DFT results

monoclinic As₂Hf₃Si₃Te (space group No. 12) was studied in r²SCAN, where its bulk modulus equals 120 GPa.